Fe3 Mn1 Pd1 Pt5 (space group Pmm2, #25), in the MnFe₃PdNi₅ lattice / PBEsol (remark: doubtful) / bulk modulus B 545 GPa
Ba4Se3 (space group R-3m) / r2SCAN / bulk modulus B 27 GPa
Au4 Ga3 La1 (space group P4/mmm, #123) / PBEsol / bulk modulus B 105 GPa
S2 Sb1 Sn1 Y4 (space group P2/m, #10) / PET-OMAD-S (machine-learned potential) / bulk modulus B 74 GPa
Na2LiCoH6 (space group Fm-3m) / LDA / bulk modulus B 49 GPa
Li1 Rh7 (space group Fm3̄m, #225) / PET-OMat-S (machine-learned potential) / bulk modulus B 211 GPa
Ru1 Ta1 W6 (space group P4/mmm, #123) / PET-OMat-S (machine-learned potential) / bulk modulus B 276 GPa
Al2 Ir1 Mn2 Pt1 Ru2 (space group P4̄m2, #115), in the Mn₂IrCo₂PtAl₂ lattice / r2SCAN / bulk modulus B 275 GPa